Computed values

Calculations on a single W adatom on Ru(0001) with 0.25 ML In substituted into the top layer with transition-state theory on PBEsol (remark: not checked against measurements; the added element's arrangement is assumed) yield a single-path hopping rate in the most favourable direction at 25 °C of 7.8e-28 s⁻¹, a single-path hopping rate in the most favourable direction at 100 °C of 7.1e-20 s⁻¹, a single-path hopping rate in the most favourable direction at 250 °C of 8.3e-11 s⁻¹ and a single-path hopping rate in the most favourable direction at 400 °C of 8.9e-06 s⁻¹.
With transition-state theory on RPBE with r²SCAN+rVV10's prefactor, we obtain for an isolated Cu adatom on Cu(111) with in-surface Ag at a concentration of 1/4 ML (remark: not checked against measurements; the added element's arrangement is assumed) a single-path hopping rate in the most favourable direction at 25 °C of 720000 s⁻¹, a single-path hopping rate in the most favourable direction at 100 °C of 1.6e+07 s⁻¹, a single-path hopping rate in the most favourable direction at 250 °C of 5.4e+08 s⁻¹ and a single-path hopping rate in the most favourable direction at 400 °C of 3.8e+09 s⁻¹.
With transition-state theory on RPBE, we obtain for a single Pt adatom on Co(0001) (remark: the same calculation in r2SCAN+rVV10 missed its lab check on barriers) a single-path hopping rate in the most favourable direction at 25 °C of 5e+09 s⁻¹, a single-path hopping rate in the most favourable direction at 100 °C of 1.6e+10 s⁻¹ and a single-path hopping rate in the most favourable direction at 250 °C of 6e+10 s⁻¹.
Calculations on an isolated Ir adatom on Ir(111) with in-surface Mg at a concentration of 1/4 ML with transition-state theory on RPBE with r²SCAN+rVV10's prefactor (remark: not checked against measurements; the added element's arrangement is assumed) yield a single-path hopping rate in the most favourable direction at 25 °C of 6.7e-10 s⁻¹, a single-path hopping rate in the most favourable direction at 100 °C of 1.4e-05 s⁻¹, a single-path hopping rate in the most favourable direction at 250 °C of 1.2 s⁻¹ and a single-path hopping rate in the most favourable direction at 400 °C of 670 s⁻¹.
With transition-state theory on r²SCAN+rVV10, we obtain for an isolated Ru atom adsorbed on W(110) covered by two pseudomorphic Ag overlayers (remark: not checked against measurements; the adatom is partly embedded, or the surface buckles under it; probably depends on the cell's size; the added element's arrangement is assumed) a single-path hopping rate in the most favourable direction at 25 °C of 5.1e+06 s⁻¹, a single-path hopping rate in the most favourable direction at 100 °C of 7.3e+07 s⁻¹, a single-path hopping rate in the most favourable direction at 250 °C of 1.5e+09 s⁻¹ and a single-path hopping rate in the most favourable direction at 400 °C of 8.1e+09 s⁻¹.
Calculations on a single W adatom on one layer of pseudomorphic W on Ta(110) with transition-state theory on PBEsol with r²SCAN+rVV10's prefactor (remark: not checked against measurements; the added element's arrangement is assumed) yield a single-path hopping rate in the most favourable direction at 25 °C of 1.1e-08 s⁻¹, a single-path hopping rate in the most favourable direction at 100 °C of 0.00013 s⁻¹, a single-path hopping rate in the most favourable direction at 250 °C of 6.4 s⁻¹ and a single-path hopping rate in the most favourable direction at 400 °C of 2500 s⁻¹.
Calculations on a single Ru adatom on diamond(111), with one H on each top C atom with transition-state theory on PBEsol (remark: the same calculation in r2SCAN+rVV10 missed its lab check on barriers; it has partly or wholly broken a bond of the surface; assumes that the spin changes freely along the path; the prefactor is assumed, and may be tenfold off) yield a single-path hopping rate in the most favourable direction at 25 °C of 8.9e+10 s⁻¹ and a single-path hopping rate in the most favourable direction at 100 °C of 2.6e+11 s⁻¹.
Calculations on a single tungsten adatom on one pseudomorphic layer of W on Mo(110) with transition-state theory on PBEsol with r²SCAN+rVV10's prefactor (remark: not checked against measurements; the added element's arrangement is assumed) yield a single-path hopping rate in the most favourable direction at 25 °C of 0.00043 s⁻¹, a single-path hopping rate in the most favourable direction at 100 °C of 0.58 s⁻¹, a single-path hopping rate in the most favourable direction at 250 °C of 2100 s⁻¹ and a single-path hopping rate in the most favourable direction at 400 °C of 200000 s⁻¹.